Calculated properties

Task: estimate the r²SCAN+rVV10 result for Pca2₁ HfO₂ ((101) film, εxx = εyy = +2%).
Answer: average QTAIM atomic charge of Hf 2.74 e and average QTAIM atomic charge of O -1.37 e

Task: estimate the r²SCAN+rVV10 result for Pca2₁ Hf₀.₅Zr₀.₅O₂ (film orientation (101), -1% biaxial strain, Hf₁₆Zr₁₆O₆₄ simulation cell, one quasi-random structure).
Answer: average QTAIM atomic charge of Hf 2.73 e, average QTAIM atomic charge of Zr 2.69 e and average QTAIM atomic charge of O -1.35 e